crystal; space group; functional; result
MnZr4S8; F-43m, no. 216; DFT (r2SCAN); "Vzz(Mn) 0.02 ×10²¹ V/m²; Vzz(Zr) 2.00 ×10²¹ V/m²; Zr quadrupolar asymmetry parameter ηQ 0.03; abs(CQ) for Zr 8.52 MHz; highest pure quadrupole resonance frequency of zirconium 2.56 MHz"
Cu3Cr3Te8; R-3m, no. 166; DFT (r2SCAN); volume 24.9 Å³/atom
TlCdAlF6; Imma; hybrid DFT (HSE06); theoretical band-gap energy 6.02 eV
CrB-type NdPt; -; DFT (r2SCAN); "interband ε2 at 3 eV 14; interband ε2 at 5 eV 7.8"